Simulation summary

Ca3Cu2O4Br2 [I4/mmm], sheet, 1 layer
functional: rVV10
density of electronic states g(E) within roughly 0.2 eV on either side of the Fermi level: 0.149 states/eV per atom

Y3Rh2Sn [P4/mmm], (101) surface, 9.7 Å film
functional: HISS
density of electronic states g(E) within roughly 0.2 eV on either side of the Fermi level: 0.326 states/eV per atom